Ga₇AlAs₈ (space group F-43m), point defect C_Ga, chemically ordered alloy, host site 4a with 4-fold As coordination, d_avg = 2.46 Å, in the growth limit that most favors the defect, μ_C = 0 eV and μ_Ga = -0.9 eV vs. the elements by r2SCAN with HSE06 band edges (remark: not checked against measurements) → formation energy (charge +1, Fermi level at VBM) 3.29 eV, formation energy (charge 0, Fermi level at VBM) 4.28 eV, formation energy (charge -1, Fermi level at VBM) 5.54 eV, defect formation energy at mid-gap 4.03 eV
MgZn₇Se₈ (space group F-43m), point defect Y_Zn, at the 4b lattice site of an ordered alloy, with 4 selenium neighbours averaging 2.47 Å from the site, grown to favour this defect most, with yttrium at a chemical potential of -2.95 eV and zinc at 0 eV, taking the pure elements as zero by r2SCAN with HSE06 band edges + a hydrogenic model with r2SCAN's band mass (remark: not checked against measurements) → formation energy (charge 0, Fermi level at VBM) 2.12 eV
Zn₄SeS₃ (space group P-43m), point defect O_Se, ordered alloy, at the chemical-potential limit that minimizes the defect formation energy, μ_O = -1.85 eV and μ_Se = -0.27 eV referenced to the elements by r2SCAN with HSE06 band edges (remark: not checked against measurements) → formation energy (charge +2, Fermi level at VBM) 1.60 eV, formation energy (charge 0, Fermi level at VBM) 0.73 eV, formation energy (charge -1, Fermi level at VBM) 4.28 eV, formation energy (charge -2, Fermi level at VBM) 7.66 eV, defect formation energy at mid-gap 0.73 eV
tetragonal BTO, point defect Si_O, Wyckoff 1b site with 2 Ti neighbours, mean distance 2.05 Å, under the most favourable growth conditions, Δμ_Si = -0.73 eV and Δμ_O = -5.08 eV relative to the elemental phases by r2SCAN with HSE06 band edges + a hydrogenic model with r2SCAN's band mass (remark: the perfect host is probably unstable at 0 K; a lower state may be missing; not checked against measurements) → formation energy (charge +1, Fermi level at VBM) 1.78 eV
wurtzite beryllia, point defect Pdᵢ, chemical potentials referenced to the elemental phases by HSE06 hybrid DFT (remark: a lower state may be missing; a hybrid suits this metal reservoir poorly; not checked against measurements) → formation energy (charge 0, Fermi level at VBM) 10.31 eV, formation energy (charge -2, Fermi level at VBM) 25.05 eV, formation energy (charge -4, Fermi level at VBM) 43.07 eV
InAl₃As₄ (space group P-43m), point defect Naᵢ, ordered phase of the alloy, optimal growth conditions for incorporation, Na chemical potential -0.7 eV relative to its elemental reference by r2SCAN with HSE06 band edges (remark: a lower state may be missing; not checked against measurements) → formation energy (charge +1, Fermi level at VBM) 0.21 eV, formation energy (charge -1, Fermi level at VBM) 5.14 eV, defect formation energy at mid-gap 1.28 eV
InAl₃P₄ (space group P-43m), point defect Ge_In, ordered alloy, at the chemical-potential limit that minimizes the defect formation energy, μ_Ge = 0 eV and μ_In = -0.71 eV referenced to the elements by r2SCAN with HSE06 band edges (remark: not checked against measurements) → formation energy (charge +1, Fermi level at VBM) -1.24 eV, formation energy (charge -1, Fermi level at VBM) 3.36 eV, defect formation energy at mid-gap -0.04 eV
zinc-blende ZnS (space group F-43m), vanadium on the Zn site, at the chemical-potential limit giving the lowest formation energy, Δμ(V) = -1.59 eV, Δμ(Zn) = -0.9 eV (elemental references) by r2SCAN with HSE06 band edges (remark: an unsure finite-size correction; not checked against measurements) → formation energy (charge +3, Fermi level at VBM) -0.23 eV
zinc-blende CdTe (space group F-43m), P on Cd's site, in the growth that favours it most, with chemical potentials relative to the elements of 0 eV for P and -1.03 eV for Cd by r2SCAN+rVV10 with HSE06 band edges (remark: not checked against measurements) → formation energy (charge +1, Fermi level at VBM) 1.09 eV, formation energy (charge -1, Fermi level at VBM) 3.82 eV, defect formation energy at mid-gap 1.88 eV
MgAl2O4 spinel (space group Fd-3m), interstitial Ti, with the pure elements as reservoirs by HSE06 hybrid DFT (remark: a lower state may be missing; a hybrid suits this metal reservoir poorly; not checked against measurements) → formation energy (charge 0, Fermi level at VBM) 8.69 eV
rhombohedral LAO (space group R-3c), point defect W_La, chemical potentials referenced to the elemental phases by HSE06 hybrid DFT (remark: a hybrid suits this metal reservoir poorly; not checked against measurements) → formation energy (charge -2, Fermi level at VBM) 19.33 eV
cubic calcium fluoride, point defect Crᵢ, growth conditions chosen to minimise the dopant's formation energy, Cr chemical potential 0 eV referenced to the element by r2SCAN with HSE06 band edges (remark: a lower state may be missing; an unsure finite-size correction; not checked against measurements) → formation energy (charge +4, Fermi level at VBM) -11.14 eV, formation energy (charge +3, Fermi level at VBM) -10.75 eV, formation energy (charge +2, Fermi level at VBM) -7.42 eV, formation energy (charge -4, Fermi level at VBM) 41.59 eV, defect formation energy at mid-gap 2.02 eV
rutile GeO2 (space group P42/mnm), interstitial Ar, with the pure elements as reservoirs by HSE06 hybrid DFT (remark: a lower state may be missing; not checked against measurements) → formation energy (charge 0, Fermi level at VBM) 11.74 eV
Ga₃AlP₄ (space group P-43m), point defect Siᵢ, ordered phase of the alloy, optimal growth conditions for incorporation, Si chemical potential 0 eV relative to its elemental reference by r2SCAN with HSE06 band edges (remark: a lower state may be missing; not checked against measurements) → formation energy (charge +2, Fermi level at VBM) 2.32 eV, formation energy (charge +1, Fermi level at VBM) 3.74 eV, formation energy (charge -1, Fermi level at VBM) 6.52 eV
InAlP2 (space group P-4m2), Pd on In's site, in the growth that favours it most, with chemical potentials relative to the elements of -0.79 eV for Pd and -0.4 eV for In by r2SCAN with HSE06 band edges (remark: not checked against measurements) → formation energy (charge +2, Fermi level at VBM) 2.00 eV, formation energy (charge +1, Fermi level at VBM) 1.94 eV, formation energy (charge 0, Fermi level at VBM) 2.37 eV, formation energy (charge -1, Fermi level at VBM) 3.35 eV, formation energy (charge -2, Fermi level at VBM) 4.96 eV, defect formation energy at mid-gap 2.22 eV
rock-salt lead(II) selenide (space group Fm-3m), point defect Bi_Pb, at the chemical-potential limit giving the lowest formation energy, Δμ(Bi) = 0 eV, Δμ(Pb) = -0.6 eV (elemental references) by r2SCAN+rVV10 with HSE06 band edges + a hydrogenic model with r2SCAN's band mass (remark: not checked against measurements) → formation energy (charge 0, Fermi level at VBM) 0.35 eV